First-principles data

compound	symmetry	case	theory	remark	result
PtCuAl4	R-3m, rhombohedral	(11-20) slab, 6.2 Å slab	r2SCAN+SOC	doubtful: it includes the strain energy of another functional's geometry	surface energy per unit area 1.49 J/m2
GaP	R-3m, rhombohedral	neutral Ga self-interstitial (Ga_i), supercell size: 28 atoms, chemical potential limit: Ga-rich	LDA	-	formation energy E_f 2.68 eV